DFT results

With PET-OMat-S (machine-learned potential), we obtain for Ag₃Y₄Ca₂ (Amm2) an atomic volume of 28.3 Å³/atom.
Calculations on the BiSnIn (100) surface (I4mm) (7.2 Å thick film) with HSEsol (remark: doubtful: it includes the strain energy of another functional's geometry) yield a surface energy per unit area of 0.34 J m⁻².
Calculations on Zr2TiAl3 (P63/mmc) with DFT (r2SCAN) yield a cell parameter a of 5.414 Å, a c-axis lattice parameter of 8.701 Å, a ρ of 4.681 g/cc, an average distance from each atom to its closest neighbor of 2.780 Å and a smallest interatomic separation of 2.633 Å.
With r²SCAN+SOC, we obtain for a neutral scandium-site vacancy (VSc) in ZrSc₆S₈ (Fm3̄m) (30-atom supercell) an electronic density of states near the Fermi level (within about 0.4 eV) of 0.448 states/eV per atom.
Calculations on lithium replacing mercury (LiHg) in ordered Hg₀.₂₅Zn₀.₇₅Se (P3m1) (on 1 of 4 sublattice sites) with DFT-PBEsol yield a substitution energy of -1.34 eV.
With DFT (r2SCAN), we obtain for a neutral native nitrogen interstitial (Nᵢ) in Zr₃N₂ (R3̄c) (30-atom supercell) an electronic density of states near the Fermi level (within about 0.4 eV) of 0.387 states/eV per atom.
With DFT (r2SCAN), we obtain for a neutral O vacancy (next to 1 O) in Ag6TeO8 (R-3) (30-atom cell, from the pure elements) a formation energy E_f of 0.05 eV.
With r²SCAN+D3(BJ)-ATM, we obtain for a 2D slab of Ga₂In₂Se₃Te (Pm) (3-layer) a computed minimum vertical band gap of 1.069 eV.
Calculations on Al₃NiPt₂Hf₃ (P6̄2m) with hybrid DFT (HSE06) yield an atomic volume of 16.8 Å³/atom.
Calculations on BiAlPb₂O₆ (Fm3̄m) with SCAN yield a computed Eg of 0.91 eV.
Calculations on the double perovskite barium holmium niobate (110) surface (8.9 Å thick film) with hybrid DFT (HSE06) yield a valence band maximum below the vacuum level of 5.66 eV.
With DFT (r2SCAN), we obtain for ScGaAl6N8 (Pm) a computed widest gap in the density of states around EF of 4.205 eV and a computed highest occupied to lowest unoccupied eigenvalue gap of 4.205 eV.